When a (0 1 0)-oriented surface of monoclinic Zr₆N₅O [C2/m, monoclinic] (14.5 Å film) is calculated with MACE-MPA-0 (machine-learned potential), the specific surface energy is 2.5 J/m^2.

We ran DFT-HSE06 on cubic ordered Ta₀.₃₇₅Nb₀.₆₂₅ [Im3̄m, cubic] and found that its volume is 18 Å^3/atom.

When a (1 0 0)-oriented surface of monoclinic Fe₂Ir [C2/m, monoclinic] (12.5 Å film) is calculated with HISS, the electronic density of states near the Fermi level (within about 0.2 eV) is 0.246 states/eV per atom, the spin polarisation of the electronic states near the Fermi level is -0.95 % and the largest atomic spin magnetic moment is 3.390 Bohr magnetons.

We ran MS0 on Mo substituting for Pd in PdIn [Pm-3m] (1 in 16) and found that its electronic density of states near the Fermi level (within about 0.4 eV) is 0.340 states/eV per atom.

We ran DFT-r2SCAN on a (112̄0)-oriented surface of rhombohedral Co₃Al₄ [R3m, rhombohedral] (6.8 Å film) and found that its net spin moment is 0.7 μB per atom.

We ran mBEEF on a neutral missing tellurium atom (site 4 of 5) in rhombohedral InSb₃SeTe₅ [R3m, rhombohedral] (40-atom cell, from the pure elements) (remark: doubtful: it includes the strain energy of another functional's geometry) and found that its E_f is 1.2 eV.

When an arsenic-for-sulfur substitution (site 5 of 6) in triclinic W₂MoS₆ [P1, triclinic] (1 in 24) is calculated with rVV10, the substitution energy is 1.9 eV.

We ran DFT-r2SCAN on a (1 1 0)-oriented surface of tetragonal MnBiO₄ [I4₁/amd, tetragonal] (10.2 Å film) and found that its work function φ is 6.0 eV.

We ran r²SCAN+SOC on a (1 1 0)-oriented surface of tetragonal HfAuAg [P4/mmm, tetragonal] (5.0 Å film) and found that its electronic density of states near the Fermi level (within about 0.2 eV) is 0.515 states/eV per atom.

We ran HISS on the (001) surface of Fr5HF4 [I4/m] (9.2 Å film) and found that its IP is 4.1 eV.

We ran DFT-HSE06 on monoclinic ZrFe₁₀Si₂ [C2/m, monoclinic] and found that its electronic density of states near the Fermi level (within about 0.4 eV) is 0.342 states/eV per atom, its spin polarisation of the electronic states near the Fermi level is -23.75 % and its largest atomic spin magnetic moment is 3.021 Bohr magnetons.

When a (0 0 1)-oriented surface of orthorhombic LuInO₃ [Pnma, orthorhombic] (10.8 Å film) is calculated with DFT-PBEsol, the specific surface energy is 1.4 J/m^2.

When the (010) surface of Cd3Hg2STe4 [P1] (9.0 Å film) is calculated with DFT-PBEsol, the IP is 5.2 eV.

When monoclinic HfZr₂S₂Te₃Se [Cm, monoclinic] is calculated with rVV10, the electronic density of states near the Fermi level (within about 0.4 eV) is 0.237 states/eV per atom, the GH is 18.00 GPa, the Hill-averaged Young's modulus is 44.23 GPa and the Poisson's ratio (Voigt–Reuss–Hill average) is 0.229.

We ran DFT (LDA) on Pd substituting for Pt in PtAu3 [P-6m2] (1 in 9) (remark: doubtful) and found that its electronic density of states near the Fermi level (within about 0.4 eV) is 0.428 states/eV per atom.

We ran DFT-r2SCAN on a neutral missing tantalum atom in orthorhombic MgTa₂N₄ [Cmcm, orthorhombic] (42-atom cell) and found that its mean outward NN displacement Δr around the defect is 0.160 Å and its greatest distance moved by any host atom is 0.403 Å.

We ran DFT-HSE06 on cubic YPtPdIn [F4̄3m, cubic] and found that its calculated bandgap is 0.0 eV.

When a neutral Zn-on-Sn antisite in CdSnZn2O4 [Pm] (32-atom cell, from the pure elements) is calculated with r²SCAN+D3(BJ) (remark: doubtful: a label or description may not fit the structure that was computed), the E_f is 0.6 eV.

We ran DFT-PBEsol on a neutral P vacancy (3-fold site) in CrNiP [P-62m] (27-atom cell, from the pure elements) and found that its E_f is 3.9 eV.

We ran r²SCAN+rVV10 on a zinc-for-vanadium substitution in orthorhombic InVO₄ (1 in 6) (remark: doubtful: it includes the strain energy of another functional's geometry) and found that its substitution energy is 9.9 eV.

When a sheet of monoclinic ordered SnS₁.₅Se₀.₅ [Cm, monoclinic] (2 layers) is calculated with r²SCAN+D3(BJ) (remark: doubtful), the EA is 5.4 eV.

When a silicon-for-titanium substitution in delta′-Ti₂N [I4₁/amd, tetragonal] (5% Si) is calculated with DFT-HSE06, the electronic density of states near the Fermi level (within about 0.4 eV) is 0.312 states/eV per atom.

We ran DFT-r2SCAN on a neutral missing cadmium atom (site 3 of 3) in trigonal Cd₃Zn₃SSe₅ [P3m1, trigonal] (36-atom cell) (remark: doubtful: the moment doesn't fit the electron count, so bands are partly filled on this k-mesh) and found that its total spin magnetic moment of the cell is 1.22 Bohr magnetons and its largest atomic spin magnetic moment is 0.156 Bohr magnetons.

We ran r²SCAN+D3(BJ)-ATM on a ruthenium-for-silicon substitution in cubic SiC₂N₄ [Pn3̄m, cubic] (1 in 8) and found that its substitution energy is 6.8 eV.